Calculated properties

Task: estimate the hybrid DFT (HSE06) result for Zr₅Ru₄Ni (110) (space group P4/mmm, #123) (thickness t = 6.8 Å).
Answer: calculated bandgap 0.0 eV

Q: What does DFT (r2SCAN) give for HfZr₂Ru₃Ge₂Si (space group Amm2, #38)?
A: The ρ is 9.581 g cm⁻³, the avg. NN distance r_NN is 2.586 Å, the a-axis length is 3.674 Å, the b is 11.70 Å, the cell length c is 6.755 Å and the average distance d_avg from Hf to the 11 nearest atoms is 2.890 Å.

Task: estimate the PET-OMat-S (machine-learned potential) result for Hf₂NbCN₂ (space group I4mm, #107).
Answer: C44 118.9 GPa, ν (Hill average) 0.258, v_L (polycrystal) 6.275 km s⁻¹, transverse sound velocity v_t of the polycrystalline aggregate 3.585 km s⁻¹ and Debye temperature from elastic wave velocities 521.9 K

Task: estimate the DFT (LDA) result for a 2D sheet of Pt₅Se₇Te₃ (space group Cm, #8) (layer count 2) (remark: doubtful).
Answer: work function φ 5.2 eV

Task: estimate the DFT (LDA) result for L12 Fe₃Ni (space group Pm-3m, #221).
Answer: N(E) within ~0.2 eV of E_F 1.323 states/eV per atom, spin polarization around the Fermi energy -20.80 % and largest single-site spin moment (m_max) 2.351 μ_B

Task: estimate the PET-OMat-S (machine-learned potential) result for ZnCd3Hg2S4Se2 (space group P1).
Answer: transverse sound velocity v_t of the polycrystalline aggregate 1.775 km s⁻¹ and Debye temperature from elastic wave velocities 199.1 K

Q: What does hybrid DFT (HSE06) give for Ta₂CuPtPd₁₂ (space group I4/mmm, #139)?
A: The calculated bandgap is 0.0 eV.

Q: What does vdW-DF3-opt1 give for W substituting for Zr in ZrS (space group P4/nmm) (12.5% W)?
A: The N(E) within ~0.4 eV of E_F is 0.460 states/eV per atom.

Q: What does DFT (r2SCAN) give for neutral Bi_Te (6-fold site) in Bi₁₀Te₃ (space group R-3m, #166) (supercell of 52 atoms)?
A: The N(E) within ~0.4 eV of E_F is 0.163 states/eV per atom.

Task: estimate the PET-OMat-S (machine-learned potential) result for neutral Hf_V (site 1 of 4) in HfV₈W₃ (space group P3m1, #156) (36-atom supercell, elemental reference states).
Answer: defect formation enthalpy ΔH_f 1.3 eV

Q: What does hybrid DFT (HSE06) give for Te_Sb in Ga₃As₂Sb (space group P-4m2, #115) (substitution level 1/4)?
A: The calculated widest DOS gap near the Fermi level E_F is 0.587 eV and the calculated energy gap between occupied and unoccupied states is 0.000 eV.

Task: estimate the DD-r2SCANH result for CaSe (calcium selenide) (space group P6₃/mmc, #194).
Answer: calculated bandgap 4.2 eV
Experiment gives CaSe (NaCl type, Fm-3m) a band gap of 3.85 eV (single crystal, 2 K, indirect, X conduction band to Γ valence band).

Task: estimate the HISS result for neutral Sn_Pt (8-fold site) in Pt₂Ni₃Sn₄ (space group P3m1, #156) (supercell of 36 atoms).
Answer: N(E) within ~0.4 eV of E_F 0.321 states/eV per atom

Q: What does optB86b-vdW give for In_Ga in GaAl₃N₂P₂ (space group P3m1, #156) (substitution level 1/4) (remark: doubtful: it includes the strain energy of another functional's geometry)?
A: The energy of substitution is 0.6 eV.

Q: What does OFR2 give for Sn_Ti (site 2 of 4) in ZrTiN₂ (space group P4mm, #99) (25% Sn substitution)?
A: The N(E) within ~0.4 eV of E_F is 0.389 states/eV per atom.

Q: What does hybrid DFT (HSE06) give for CaNi₂Cu₄ (space group I4/mmm, #139)?
A: The calculated bandgap is 0.0 eV.

Task: estimate the hybrid DFT (HSE06) result for Br substituting for Cl in EuBi2O4Cl (space group P4/mmm) (1 in 4).
Answer: M_tot per cell 24 μ_B and largest single-site spin moment (m_max) 5.910 μ_B

Task: estimate the r2SCAN+D3(BJ) result for Hf_Ta (site 2 of 2) in calciotantite (CaTa₄O₁₁) (substitution level 1/8).
Answer: M_tot per cell 1 μ_B and largest single-site spin moment (m_max) 0.406 μ_B

Q: What does DFT-PBEsol give for Mg3ZrIr4 (space group Im-3m)?
A: The N(E) within ~0.4 eV of E_F is 0.363 states/eV per atom.

Q: What does optPBE-vdW give for Li₂ZnSi (110) (space group F-43m, #216) (thickness t = 6.3 Å) (remark: doubtful)?
A: The work function φ is 3.3 eV.

Task: estimate the HSE12 result for a 2D sheet of Zr₂Sn₂S₇Se (space group Pm, #6) (1L).
Answer: E_vac − E_VBM 7.4 eV

Task: estimate the PET-OMAD-S+D3(BJ) (machine-learned potential) result for InAl5Se5S (space group Cm).
Answer: bulk modulus 38 GPa

Task: estimate the hybrid DFT (HSE06) result for HfCo₆Zn₅ (space group Cmmm, #65) (remark: doubtful: it includes the strain energy of another functional's geometry).
Answer: enthalpy of formation 0.2 eV per atom

Task: estimate the DFT-PBEsol result for Zn substituting for Si in YCo9Si2 (space group I41/amd) (1 in 4).
Answer: N(E) within ~0.4 eV of E_F 1.204 states/eV per atom, spin polarization around the Fermi energy -44.13 %, M_tot per cell 19.55 μ_B and largest single-site spin moment (m_max) 1.256 μ_B